Computed values

## Pt3Se8Sn in P-3m1
HSE06+D3(BJ) results
D(E) averaged from about 0.4 eV below to about 0.4 eV above EF: 0.076 states/eV per atom

## NbVW2 in F-43m, Fe at the W position (Fe_W) (next to 4 V and 4 W), 12.5% Fe
r²SCAN+rVV10 results
D(E) averaged from about 0.4 eV below to about 0.4 eV above EF: 0.677 states/eV per atom

## Ga4InN2P2Sb in Imm2
DFT-PBEsol results
D(E) averaged from about 0.4 eV below to about 0.4 eV above EF: 0.171 states/eV per atom

## CuIn in P63/mmc
optB88-vdW results
remark: doubtful
D(E) averaged from about 0.4 eV below to about 0.4 eV above EF: 0.383 states/eV per atom

## CaMg5Ga2 in Immm, Cd substituting for Ga, 1 in 6
MS-B86bl results
D(E) averaged from about 0.4 eV below to about 0.4 eV above EF: 0.335 states/eV per atom

## ruthenium(IV) oxide (RuO2) in Pa-3, Br at the O position (Br_O), 1 in 16
WC results
D(E) averaged from about 0.4 eV below to about 0.4 eV above EF: 0.543 states/eV per atom

## ordered Sn0.5Si0.3Ge0.2 in Cm
AM05 results
D(E) averaged from about 0.4 eV below to about 0.4 eV above EF: 0.082 states/eV per atom

## Ca6O8Ta in I4/mmm, P at the O position (P_O) (6-fold site), 1 in 16
DFT (LDA) results
D(E) averaged from about 0.4 eV below to about 0.4 eV above EF: 0.236 states/eV per atom